First-principles data

At the r2SCAN level, a Zn atom (bonded to 3 O and 1 H; to 4 O without the defect; 1.71 Å from the defect) at interstitial H (charge -1; as H on metal; nearest metals Zn at 1.6 Å, Zn at 1.7 Å, In at 3.3 Å, Zn at 3.4 Å and Zn at 3.4 Å) in low-density a-InGaZnO4 (ρ = 5.24 g/cm³) (remark: not checked against measurements; a learned potential made the glass; usually not the lowest form at this charge; without the cell's charged background, about 0.2 eV higher per unit of positive charge; with the core hole its sign may differ) shows an initial-state contribution to the Zn 1s binding energy shift from the average over Zn atoms in the defect-free film of 0.49 eV and an initial-state Zn 1s core-level binding energy shift relative to the same atom in the defect-free structure of -0.02 eV.